| formula | symmetry | theory | result |
|---|---|---|---|
| Al4SiC4 | P63mc | r²SCAN | electron mass (in the ab plane) 0.30 m_e; electron mass (along c) 0.50 m_e |
| VTa3Ba4O12 | Im-3m | r2SCAN+U | states at the Fermi level per eV per atom of its element (Ba 5d) 0.034; states at the Fermi level per eV per atom of its element (Ta 5d) 0.71; states at the Fermi level per eV per atom of its element (V 3d) 0.086; states at the Fermi level per eV per atom of its element (O 2p) 0.037 |
| FeYLa2Sr | P4/mmm | r²SCAN | plasma frequency 1.99 eV; rms Fermi velocity 2.72 ×10⁵ m/s; resistivity times mean free path 35.9 ×10⁻¹⁶ Ω m²; lowest plasma frequency 1.57 eV; highest plasma frequency 2.64 eV; resistivity times mean free path along best axis 21.0 ×10⁻¹⁶ Ω m² |
| InZn16Zr2 | R3m | r²SCAN | plasma frequency 3.81 eV; rms Fermi velocity 6.09 ×10⁵ m/s; resistivity times mean free path 21.7 ×10⁻¹⁶ Ω m²; lowest plasma frequency 3.69 eV; highest plasma frequency 4.03 eV; resistivity times mean free path along best axis 20.1 ×10⁻¹⁶ Ω m² |